PBEsol predicts that SnPb$_{2}$Sm (P4/mmm) has a PBEsol bandgap without the f bands for the valence state in the Hubbard-I approximation of 0.0 eV.